First-principles data

| crystal | theory | remark | result | measured |
|---|---|---|---|---|
| ML HfSe2 supported on ZrTe2 | r²SCAN+rVV10 with HSE06 band edges | this method failed a lab check: a barrier's change between two contacts, against spectra | electron Schottky barrier 0.309 eV; hole Schottky barrier 0.827 eV | - |
| FeNi3 (100)/MgSc2S4 (100) | r²SCAN+rVV10 with HSE06 band edges | this method failed a lab check: a barrier's change between two metals on one substrate | electron Schottky barrier 0.26 eV; hole Schottky barrier 2.35 eV | - |
| ZnSe (001) with an Ir overlayer | r²SCAN with HSE06 band edges | this method failed a lab check: a barrier's change between two contacts on one III–V crystal; this method failed a lab check: a barrier's change between two nitrides or other such compounds on Si or Ge | electron Schottky barrier 1.57 eV; hole Schottky barrier 0.72 eV | - |
| Ta2Ni (110)/Si2CN4 (100) | r²SCAN+rVV10 with HSE06 band edges | this method failed a lab check: a barrier's change between two metals on one substrate | electron Schottky barrier 3.18 eV; hole Schottky barrier 2.59 eV | - |
| P4/mmm FePt(001) on R-3m YOF(0001) | r²SCAN+rVV10 with HSE06 band edges | this method failed a lab check: a barrier's change between two metals on one substrate | electron Schottky barrier 2.49 eV; hole Schottky barrier 4.17 eV | - |
| Si (001) with a WSi2 overlayer, with Ge segregated at the interface | r²SCAN with HSE06 band edges | this method failed its lab check | electron Schottky barrier 0.60 eV; hole Schottky barrier 0.52 eV | - |
| InP (001) with a Pt overlayer | r²SCAN with HSE06 band edges | this method failed a lab check: a barrier's change between two contacts on one III–V crystal; this method failed a lab check: a barrier's change between two nitrides or other such compounds on Si or Ge | electron Schottky barrier 0.43 eV; hole Schottky barrier 0.90 eV | Pt on InP: Schottky barrier for electrons 0.52 eV ((110) face, 300 K, n-type, chemically etched surface, I-V), Schottky barrier for holes 0.91 eV ((100) face, p-type, in hydrogen atmosphere) |
| TiPt3 on Ge(110) | r²SCAN with HSE06 band edges | this method failed its lab check | electron Schottky barrier 0.49 eV; hole Schottky barrier 0.16 eV | - |
| TaGe2 (0001)/BaAgSb (0001) | r²SCAN+rVV10 with HSE06 band edges | this method failed a lab check: a barrier's change between two metals on one substrate | electron Schottky barrier 0.79 eV; hole Schottky barrier -0.43 eV | - |
| Si (111) with a Ti3Pt overlayer | r²SCAN with HSE06 band edges | this method failed its lab check | electron Schottky barrier 0.28 eV; hole Schottky barrier 0.84 eV | - |
| AlPO4 deposited on 4H-SiC | r²SCAN with hybrid band edges | a learned potential made the glass; this method failed a lab check: barrier for electrons | electron tunneling barrier 3.425 eV | - |
| Cd2SeTe (110) with a Ti5Si3 overlayer | r²SCAN with HSE06 band edges | this method failed a lab check: a barrier's change between two contacts on one III–V crystal; this method failed a lab check: a barrier's change between two nitrides or other such compounds on Si or Ge | electron Schottky barrier -0.38 eV; hole Schottky barrier 1.48 eV | - |
| RuAl (110)–orthorhombic perovskite-type LaScO3 (100) interface | r²SCAN+rVV10 with HSE06 band edges | - | electron Schottky barrier 1.66 eV | - |
| ScAl3 (100)/tetragonal BaTiO3 (100) | r²SCAN+rVV10 with HSE06 band edges | this method failed a lab check: a barrier's change between two metals on one substrate | electron Schottky barrier 0.17 eV; hole Schottky barrier 3.11 eV | - |
| InPO4 deposited on GaN | r²SCAN with hybrid band edges | a learned potential made the glass; this method failed a lab check: barrier for electrons | electron tunneling barrier 0.87 eV | - |
| monoclinic MoO2 (010)/BaMg2Sb2 (0001) | r²SCAN+rVV10 with HSE06 band edges | this method failed a lab check: a barrier's change between two metals on one substrate | electron Schottky barrier 1.23 eV; hole Schottky barrier -0.06 eV | - |